formula; symmetry; case; method; lowest optical phonon frequency at Γ (imaginary shown as negative) [cm⁻¹]
FHg2P; R3m, No. 160; -; PET-MAD-S 1.6 (machine-learned potential); 23.31
Mg2O3Zn; I4/mmm, No. 139; +0.8% axial strain in the [100] direction; SevenNet-0 (machine-learned potential); 150.4